Simulation summary

transition-state theory on rev-vdW-DF2//r²SCAN+rVV10 (no better than guessing on published processes) run on bare Cu(111) surface relative to amorphous SiO2 with 4.1 OH nm⁻², initial uptake of Co(CO)3(NO) with no inhibitor, at 10 Pa precursor (remark: this method missed its lab check on sticking probabilities; first steps on ideal surfaces, not a film's selectivity; one patch of a glass that a learned potential made; the limits are for a further step that takes 1 s or no time; the slab has a lower form; this approach missed its lab check on selectivity) finished: lower limit of log10 of the uptake-rate ratio Cu(111)/SiO2 at 150 °C = 11.2, lower limit of log10 of the uptake-rate ratio Cu(111)/SiO2 at 250 °C = 6.4, lower limit of log10 of the uptake-rate ratio Cu(111)/SiO2 at 350 °C = 3.2, log10(uptake rate on Cu(111) / uptake rate on SiO2) at 150 °C, upper limit = 14.9, log10(uptake rate on Cu(111) / uptake rate on SiO2) at 250 °C, upper limit = 12.0, log10(uptake rate on Cu(111) / uptake rate on SiO2) at 350 °C, upper limit = 10.0